Simulation summary

an independent-particle absorption spectrum (r²SCAN+rVV10, shifted to HSE06's gap) run on RbLiPb2Te3 [R3m], gap: HSE06, wavelength: 589, thickness: 500 (remark: on HSE06's gap) finished: α(589 nm) = 6.32 per μm, maximum theoretical power conversion efficiency (PCE) of a solar absorber layer 500 nm thick = 21.8 %, n(589 nm) = 4.02, birefringence at 589 nm = 0.403
r²SCAN+rVV10 with independent particles and HSE06's gap run on Rb3(NO2)Br2 [#1], gap: HSE06, wavelength: 589, thickness: 500 finished: α(589 nm) = 0.00 per μm, maximum theoretical power conversion efficiency (PCE) of a solar absorber layer 500 nm thick = 0.0 %, high-frequency dielectric constant ε_∞ in the independent-particle approximation = 2.39, V_d = 46.1
r²SCAN+rVV10 with independent particles and HSE06's gap run on indium(II) bromide (InBr2) [#52] finished: α(589 nm) = 0.00 per μm
r²SCAN with independent particles and HSE06's gap run on Na13C4F12 [#123] finished: α(589 nm) = 0.00 per μm